Simulation summary

Compound, Space group, System, Theory, Remark, Result
perovskite CaTiO3 with 1 Hf for Ti in 8 formula units, -, "stress-free, space group P1", r²SCAN+rVV10, not checked against measurements, VBM O fraction 0.95; Ti contribution to the conduction band minimum 0.95
rutile GeO2, "P42/mnm, no. 136", interstitial Ta atom (Ta_i), r²SCAN with HSE06 band edges, a lower state may be missing; a further charge may be stable, q_max (stable charge states) 5 e; lowest stable defect charge state 1 e
gaseous TaCl4Br⁻, -, "doublet, anion of: bromotetrachlorotantalum", ωB97X-D3(BJ), -, zero-point energy 0.147 eV; lowest harmonic frequency 47 cm-1; highest harmonic vibrational frequency 373 cm-1
HfO2, -, "recoiling O atom, monoclinic baddeleyite structure, axes a < b < c, β = 99°, bonded to 3 Hf, 192-atom cell at 0 K, kicked about 3° off the line of one of its bonds, towards that neighbour, 3° from pointing at a bonded neighbour, 68° from the c axis, on a line that passes 0.1 Å from the Hf atom 2.0 Å ahead, one trajectory after a recoil of 35.7 eV", RPBE on r²SCAN geometries, not checked against measurements; the pseudopotentials are a few % off in the closest collision, max. PE over trajectory frames (perfect lattice taken as zero) 33.12 eV